Simulation summary

Formula	Space group	Functional	Formation enthalpy [eV per atom]
BaIr5B3	Fmmm	r²SCAN	-0.39